Computed values

HSE06+SOC predicts that a gallium antimonide/InAsP (P fraction 0.125) heterostructure, coherently strained to (001)-oriented GaSb has a CBO (InAs0.875P0.125 relative to GaSb) of -0.828 eV, a VBO (GaSb relative to InAs0.875P0.125) of 0.583 eV, a calculated band gap Eg of GaSb of 0.589 eV and a calculated band gap Eg of InAs0.875P0.125 of 0.344 eV.

r²SCAN+rVV10 gives the orthorhombic AuSn4(010)/monoclinic zirconia(11-1) interface, lattice match 2 (remark: this method failed a lab check: work of separation) an ideal work of separation of 0.581 J m⁻².